First-principles data

Cd2Pb4SnTe7 (Cm, #8), neutral Te-site vacancy (VTe) (site 7 of 7), 42-atom cell | r²SCAN | calculated energy of the lowest unoccupied state relative to the highest occupied state: 0.000 eV
Sr2CuSi2O7 (P-421m), N substituting for O (site 1 of 3), 7.14% N | LDA+U | calculated energy of the lowest unoccupied state relative to the highest occupied state: 0.468 eV
scheelite CaO4W, Mn-on-W substitution (MnW), 12.5% Mn | AM05 | calculated energy of the lowest unoccupied state relative to the highest occupied state: 0.000 eV
CSi7 (I-42m, #121), neutral native C interstitial (C_{i}), 32-atom cell | LDA | calculated energy of the lowest unoccupied state relative to the highest occupied state: 0.196 eV
B1 InN, Cd-on-In substitution (CdIn), 1 in 16 | r²SCAN-L | calculated energy of the lowest unoccupied state relative to the highest occupied state: 0.000 eV
CaGeO3 wollastonite, Bi-on-Ge substitution (BiGe) (site 2 of 3), 1 in 6 | r²SCAN0 | calculated energy of the lowest unoccupied state relative to the highest occupied state: 3.429 eV | total spin magnetic moment of the cell: 1 μ_B | largest atomic spin magnetic moment: 0.576 μ_B
CrF6MgRb (P312, #149), Mn-on-Cr substitution (MnCr), 1 in 6 | HSE06 | calculated energy of the lowest unoccupied state relative to the highest occupied state: 3.502 eV | total spin magnetic moment of the cell: 19 μ_B | largest atomic spin magnetic moment: 3.459 μ_B
ordered HfS0.8Se0.8Te0.4 (Cm, #8), Bi-on-Se substitution (BiSe) (site 3 of 4), 1 in 8 | HSE06+D3(BJ) | calculated energy of the lowest unoccupied state relative to the highest occupied state: 0.000 eV
ordered InP0.5Sb0.5 (P3m1, #156), neutral In-site vacancy (VIn) (site 5 of 6), 36-atom cell | BEEF-vdW | calculated energy of the lowest unoccupied state relative to the highest occupied state: 0.000 eV
ordered Si0.5Ge0.5 (P2_1/m, #11), neutral Si-site vacancy (VSi) (next to 2 Ge and 2 Si), 48-atom cell | r²SCAN | calculated energy of the lowest unoccupied state relative to the highest occupied state: 0.000 eV
skutterudite As3Ir, Pb-on-As substitution (PbAs), 1 in 24 | optB88-vdW | calculated energy of the lowest unoccupied state relative to the highest occupied state: 0.000 eV
Ge2Si (Cm, #8), In-on-Ge substitution (InGe) (next to 2 Ge and 2 Si), 1 in 24 | LDA | calculated energy of the lowest unoccupied state relative to the highest occupied state: 0.000 eV
AsGa3NP (P3m1, #156) | vdW-DF3-opt1 | calculated energy of the lowest unoccupied state relative to the highest occupied state: 0.000 eV
AlInSe3, As-on-Se substitution (AsSe) (next to 3 Al) in a sheet, 8.33% As | HSEsol | calculated energy of the lowest unoccupied state relative to the highest occupied state: 0.000 eV
open-framework Si (Si24) (Cmcm), Ni substituting for Si (site 1 of 3), 1 in 36 | HSE06 | calculated energy of the lowest unoccupied state relative to the highest occupied state: 0.426 eV
Fr2RbSb (P6_3/mmc, #194), P-on-Sb substitution (PSb), 1 in 8 | r²SCAN | calculated energy of the lowest unoccupied state relative to the highest occupied state: 0.084 eV